Within HSE, Sc replacing Ga next to As replacing N (ScGa–AsN) in GaN (gallium nitride) (charge +2, spin 1, about Cs symmetry, nucleus: Ga with 4 N at 1.95 to 1.96 Å, 3.51 Å from the atom with the most spin) (remark: the isotropic part lacks core polarization) is found to have an A_iso(⁶⁹Ga) of -13.5 MHz and an axial hyperfine coupling constant b of ⁶⁹Ga (with A∥ = a + 2b) of -0.38 MHz.